{"compound": "Sn3Hg2S8", "space_group": "#12", "method": "HSE06+D3", "calculated energy gap [eV]": 1.61}